- interstitially incorporated Mg in amorphous Ru70Ta30, optimized from starting points in the largest free-volume pockets, avg. over sites: r²SCAN (remark: a learned potential made the glass) net Bader charge on Mg at the saddle point of the lowest-barrier jump 1.55 e, VB(Mg) at the TS of the lowest-Ea hop 5.0 Å³, magnetic moment of Mg at the saddle point of the lowest-barrier hop 0 μ_B, Mg nearest-neighbor distance in the transition state of the easiest hop 2.45 Å
- interstitially incorporated Mg in amorphous W39Si23N38, optimized from starting points in the largest free-volume pockets, avg. over sites: r²SCAN (remark: a learned potential made the glass) QTAIM charge of Mg at the equilibrium position 1.68 e, Mg Bader volume at the local minimum 5.6 Å³, Mg magmom, relaxed site 0 μ_B, distance from Mg to its nearest neighbor at rest 2.03 Å
- interstitially incorporated Mg in amorphous WO3, charge q = +2, average of all cells: r²SCAN (remark: a learned potential made the glass; a saddle is unconfirmed) Bader atomic charge of Mg at the TS of the hop 1.79 e, transition-state total magnetic moment for migration 0.0 μ_B, NN distance of Mg (migration transition state, TS) 1.96 Å, distortion energy of the amorphous matrix at the saddle point for migration 2.43 eV
- single Mg atom on free-standing monolayer 1H-MoSe2 with a V_MoSe3 vacancy complex (one Mo and three neighbouring Se, cut from the upper face), where the adatom comes to rest after approaching the upper face: r2SCAN+rVV10 Bader charge of Mg 1.57 e, Hirshfeld-partitioned spin magnetization on Mg 0.00 μ_B, net spin moment 0.0 μ_B, closest Mg–Se distance 2.51 Å, closest Mg–Mo distance 2.92 Å